First-principles data

When TiZrBa2O6 (Fm-3m) is calculated with HSE06, the optical permittivity ε_opt is 4.74, the refraction index is 2.18, the birefringence δ is 0.000, the normal-incidence reflectance below the band gap is 0.137 and the electronic polarizability volume is 18.2 Å³ per formula unit.

When KF·2H2O (Pmc21) is calculated with HSE06, the optical permittivity ε_opt is 1.86, the refraction index is 1.37, the birefringence δ is 0.012, the normal-incidence reflectance below the band gap is 0.024 and the electronic polarizability volume is 4.77 Å³ per formula unit. When it is measured, the refractive index is 1.352 (at 589 nm).

We ran HSE06 on Ta2MnO6 (P42/mnm) and found that its optical permittivity ε_opt is 4.80, its refraction index is 2.19, its birefringence δ is 0.044, its normal-incidence reflectance below the band gap is 0.139 and its electronic polarizability volume is 14.2 Å³ per formula unit. As measured, Ta2MnO6 (manganotantalite, Pbcn) has a size of the birefringence of 0.15 (single crystal, at 589 nm).

When C11H10Cl2N4OZn (Fdd2) is calculated with r2SCAN and r2SCAN+rVV10, the optical permittivity ε_opt is 2.74, the ionic dielectric constant is 1.15, the refraction index is 1.66, the birefringence δ is 0.065, the normal-incidence reflectance below the band gap is 0.061 and the electronic polarizability volume is 30.3 Å³ per formula unit.

We ran r2SCAN+U and HSE06 on Na2Co(HPO3)2 (P212121) and found that its optical permittivity ε_opt is 2.56, its ionic dielectric constant is 4.45, its refraction index is 1.60, its birefringence δ is 0.032, its normal-incidence reflectance below the band gap is 0.053 and its electronic polarizability volume is 12.1 Å³ per formula unit.

When MgBaF4 (Cmc21) is calculated with r2SCAN, the optical permittivity ε_opt is 2.23, the ionic dielectric constant is 8.34, the refraction index is 1.49, the birefringence δ is 0.028, the normal-incidence reflectance below the band gap is 0.039 and the electronic polarizability volume is 6.02 Å³ per formula unit. When it is measured, the refractive index is 1.4436 (single crystal, at 1064.2 nm, least principal value, 298 K).

When SnBeN2 (Pna21) is calculated with HSE06, the optical permittivity ε_opt is 5.74, the refraction index is 2.40, the birefringence δ is 0.060, the normal-incidence reflectance below the band gap is 0.169 and the electronic polarizability volume is 6.40 Å³ per formula unit.

When Cr2CuAgO4 (P-6m2) is calculated with r2SCAN+U and HSE06, the optical permittivity ε_opt is 5.73, the ionic dielectric constant is 3.06, the refraction index is 2.39, the birefringence δ is 0.193, the normal-incidence reflectance below the band gap is 0.169 and the electronic polarizability volume is 13.4 Å³ per formula unit.